Simulation summary

* (112)-oriented SnF4 surface (I41/amd, No. 141), F termination above F and Sn, from the bulk band edges: r2SCAN ionization energy 10.94 eV
* (010)-oriented NbMoO4 surface (Cmmm, No. 65), O termination above NbMoO2, from the bulk band edges: HSE06 ionization energy 5.24 eV
* RbSbF6 (R-3), (11-20) surface, ending in F over F and F, from the bulk band edges: HSE06 ionization energy 11.54 eV
* (02-21)-oriented Te surface (R-3, No. 148), Te termination above Te and Te, from the bulk band edges: HSE06 ionization energy 4.85 eV; vs experiment: Te (P3121): ionisation energy = 4.9 eV (photoemission threshold)
* ScNbCo2Bi2 (Pmn21), (010) surface, ending in ScBi over Co, from the bulk band edges: HSE06 ionization energy 4.02 eV
* (110)-oriented Y4GeO8 surface (Pnma, No. 62), YO termination above O, from the bulk band edges: HSE06 ionization energy 5.17 eV
* (110)-oriented Sr2MgRhO6 surface (I4/m, No. 87), Sr2O2 termination above O, from the bulk band edges: r2SCAN ionization energy 4.53 eV
* (010)-oriented Fe2P2O7 surface (P-1, No. 2), 2 O termination above Fe, from the bulk band edges: HSE06 ionization energy 5.88 eV
* (210)-oriented Cd3BeSe4 surface (P-43m, No. 215), Se termination above 2 Cd, from the bulk band edges: HSE06 ionization energy 6.44 eV
* (110)-oriented Cd4TeSe3 surface (P-43m, No. 215), Cd2Se2 termination above Cd2TeSe, from the bulk band edges: r2SCAN+rVV10 ionization energy 5.81 eV
* PbBPO5 (P3121), (10-10) surface, ending in O over O and PbP, from the bulk band edges: r2SCAN ionization energy 8.29 eV
* K4B10O15(OH)4 (C2/c), (110) surface, ending in half a plane of O over H, O (out of B2O5), B (out of KB2OH), O (out of 3 O), half a plane of B, 2 O (out of 3 O), KBOH (out of KB2OH), B2O4 (out of B2O5), BH, B, half a plane of O and K2BO3, from the bulk band edges: HSE06 ionization energy 8.48 eV